Simulation summary

HfTaSeTeS2 (space group No. 6) by DFT (r2SCAN) (remark: doubtful: it includes the strain energy of another functional's geometry) => HfTaSeTe3–HfTaSeS3 mixing energy (Pm endmembers as reference) 20.71 meV per atom